First-principles data

We ran r2SCAN on BaCaAg (I4mm) and found that its Ca–Ag nearest-neighbor distance is 3.19 angstrom and its Ba–Ag nearest-neighbor distance is 3.53 angstrom.
We ran r2SCAN+U on Sr2MnNpO6 (P21/c) and found that its Np–O nearest-neighbor distance is 2.07 angstrom, its Mn–O nearest-neighbor distance is 2.14 angstrom and its Sr–O nearest-neighbor distance is 2.52 angstrom.